DFT results

crystal, symmetry, method, largest atomic spin magnetic moment [Bohr magnetons]
CeSF, P4/nmm, HSE06 hybrid DFT, 0.973